r2SCAN meta-GGA gives ordered InP<sub>0.75</sub>As<sub>0.25</sub> (P-4m2, #115) (remark: doubtful: it includes the strain energy of another functional's geometry) a formation energy of -0.38 eV atom⁻¹.
PBEsol on HSE06 bands+SOC predicts that BeZnS2 (P3m1) has a μ<sub>h</sub>,ab (300 K) of 60.47 cm² V⁻¹ s⁻¹, a c-axis hole mobility at 300 K of 36.63 cm² V⁻¹ s⁻¹, a μ<sub>h</sub> (strain-plane average, 300 K) of 60.47 cm² V⁻¹ s⁻¹ and a μ<sub>p</sub> normal to the strained plane at 300 K of 36.63 cm² V⁻¹ s⁻¹.
r2SCAN meta-GGA predicts that epsilon-TiH<sub>2</sub> (+2.25% shear, axes [001] and [110]) has a density of states within about 0.2 eV of the Fermi energy of 0.317 states/eV per atom, a mean carrier speed at the Fermi energy of 2.805 10⁵ m/s, a polarization-averaged intraband plasma energy of 3.232 eV, a direction-averaged ρλ of 16.43 10⁻¹⁶ Ω m², a strain energy per atom of 0.195 meV/atom and a τ<sub>shear</sub> of 0.412 GPa.
r2SCAN meta-GGA gives ZrWC<sub>2</sub> (P-6m2, #187) a formation energy of -0.49 eV atom⁻¹.
PBE+D3 gives ordered Ga<sub>0.5</sub>Al<sub>0.5</sub>Sb (P-4m2, #115) (biaxially strained by -1.2% in the (001) plane) an effective mass of electrons of 0.12 m_e.
DFT-LDA gives NbAs (P-6m2, #187) an elastic stiffness c13 of 152.0 GPa, an elastic stiffness c33 of 370.7 GPa, an elastic stiffness c44 of 189.9 GPa, a Hill-averaged Poisson ratio of 0.249, a polycrystalline longitudinal elastic wave velocity v<sub>l</sub> of 6.323 km/s and a transverse wave speed c<sub>T</sub> in a polycrystalline solid of 3.657 km/s.
rSCAN predicts that Na<sub>4</sub>HCl<sub>3</sub> (Pm-3m, #221) has an effective mass of electrons of 0.62 m_e.
GGA-PBEsol gives LiPt (P-6m2, #187) (remark: doubtful) a density of states within about 0.2 eV of the Fermi energy of 0.297 states/eV per atom.
HSE06@PBE predicts that layered α-LiAlO<sub>2</sub> (biaxially strained by -0.8% in the (11-20) plane) has a computed band-gap energy of 8.41 eV.
GW (G0W0 from PBE) gives half-Heusler LiZnAs (F-43m, #216) (under 16 GPa) a computed smallest valence-to-conduction band gap at the same k-point of 2.526 eV. Measurements on LiZnAs (F-43m) at ambient pressure find a band gap of 1.51 eV.
PET-OMAD-S+D3(BJ) (machine-learned potential) gives Ga<sub>2</sub>AlNAs<sub>2</sub> (I-4m2, #119) a mean atomic volume of 17.9 Å^3/atom.
DFT-LDA predicts that YAg (R-3m, #166) has a computed band-gap energy of 0.00 eV. In experiments on YAg (B2 (CsCl type), Pm-3m), the band gap is 0 eV (a metal, no gap).
GGA-PBEsol gives NiAgRu<sub>2</sub> (I4/mmm, #139) a softest optical mode frequency at q = 0 (negative if unstable) of 147.5 cm⁻¹.
GGA-PBE predicts that TaMo (Cmmm, #65) (in the unit cell of WMo) has a computed band-gap energy of 0.00 eV.
r2SCAN meta-GGA gives NiAgCu2 (I4/mmm) a softest optical mode frequency at q = 0 (negative if unstable) of 142.1 cm⁻¹.
GGA-PBEsol gives ZnTe (F-43m) a computed smallest valence-to-conduction band gap at the same k-point of 1.267 eV. Experiment gives it a band gap of 2.28 eV (zincblende, 300 K).